1. SrPt4Ge12 (space group Im-3), Al substituting for Ge, 1 in 24: r2SCAN+SOC (remark: doubtful: it includes the strain energy of another functional's geometry) substitutional energy 0.00 eV
2. TlBr₂I (space group No. 194), Cl substitutional on I (Cl_I), 1 in 8: SCAN+rVV10 (remark: doubtful: it includes the strain energy of another functional's geometry) substitutional energy 0.28 eV
3. SrPtIn (space group No. 157), Cd substitutional on In (Cd_In), 1 in 9: r2SCAN substitutional energy 0.33 eV
4. Bi2Te3-type In₂Te₃ (space group No. 166), Ca substitutional on In (Ca_In), 1 in 14: r2SCAN+rVV10 (remark: doubtful: the cells may differ in a second way, such as a distortion that only some of them made, so their differences needn't come from the stated change) substitutional energy -2.09 eV